First-principles data

At the RPBE//r2SCAN+rVV10 level, the reaction N-H* + AlMe2Cl → N-AlMeCl* + CH4 (first ligand exchange) on beta-Si₃N₄ (0001) surface, 6.0 NH₂/nm² + 6.0 NH/nm² (1.50 nm² cell) (remark: not checked against measurements) shows a reactant adsorption energy (negative if bound) of -0.81 eV, a reaction energy with both reactants and products at infinite separation of -0.91 eV, a reaction energy from separated reactants to separated products, best site found of -1.09 eV, an E(adsorbed products) − E(separated reactants), before desorption of -0.74 eV and a desorption energy E_des (gaseous product) of -0.18 eV.

At the PBE0-D3(BJ)//ωB97X-D3(BJ) level, the gas-phase ion-pair formation e⁻ + Ti(NEtMe)4 → Ti(NEtMe)3⁺ (rearranged) + NEtMe⁻ + e⁻ (remark: not checked against measurements) shows a thermochemical reaction threshold ΔE(0 K) of 7.97 eV.

According to LAK on r2SCAN geometries, a Ga atom (bonded to 4 O; 3.39 Å from the defect) at interstitial H (charge +1; as a hydroxyl; nearest metals Ga at 2.3 Å, In at 2.5 Å, In at 2.5 Å, Ga at 2.7 Å and Ga at 2.9 Å) in amorphous In-Ga mixed oxide with a molar In-to-Ga ratio of 1:2 (remark: such values missed their lab check; a learned potential made the glass) has a ⁷¹Ga NMR quadrupolar coupling parameter C_Q of 23.3 MHz.

At the optB88-vdW//rev-vdW-DF2 level, the reaction MoF6* → MoF5* + F* on Si-terminated tetragonal MoSi2(112) precovered with 16.9 Si per nm² (1.24 nm² cell) (remark: the same calculation in rev-vdW-DF2 missed its lab check on clean surfaces' barriers; the layer has a lower arrangement that the search missed; the surface itself rearranges; counts from the reactant's rearranged layer; only an estimate, as no saddle converged; further bonds break past the saddle) shows a transition-state energy relative to the gas-phase reactant of -2.44 eV.

According to PBE0-D3(BJ)//ωB97X-D3(BJ), the gas-phase dissociative electron attachment e⁻ + GaMe2(nPr) → GaMe2⁻ + nPr (remark: not checked against measurements) has a thermochemical reaction threshold ΔE(0 K) of 2.04 eV.

At the rev-vdW-DF2//r2SCAN+rVV10 level, the etch step CCl4(g) → CCl3 (on 4 Cu) + Cl (on 4 Cu), where the CCl3 is held only through its Cl, with no bond from its C to the surface (CCl4 breaking its C-Cl bond) on bare copper (100) facet (1.01 nm² cell) (remark: not checked against measurements; a far lower form of the product probably exists) shows a reaction energy with the separated reactants as the zero of energy of -1.43 eV.

According to PBEsol ΔSCF on HSE06 geometries, an O atom (bonded to 1 Al at 1.76 Å, 1 Ga at 1.99 Å and 1 In at 2.26 Å; 2.7 Å from the defect's centre; 0.6 Å into the amorphous In3GaZn2O8 from the interface) at an O vacancy (charge 0; 2.8 Å into the amorphous In3GaZn2O8 from the interface) in a stack of amorphous Al₂O₃ on an amorphous In₃GaZn₂O₈ substrate (remark: atoms' shifts narrowly missed their lab check; one small model of the interface; includes a wider rearrangement of the stack; not converged with the cell's size) has an O 1s CLS vs. mean BE inside defect-free a-In₃GaZn₂O₈ of 0.23 eV and an O 1s initial-state shift with respect to the average binding energy in the interior of the amorphous In₃GaZn₂O₈ without the defect of -0.16 eV.

According to PBE0-D3(BJ)//ωB97X-D3(BJ), the loss of NH₂ from Ti(NH₂)₄ to give Ti(NH₂)₃ in the gas phase (remark: not checked against measurements) has a bond dissociation energy at 0 K of 3.52 eV.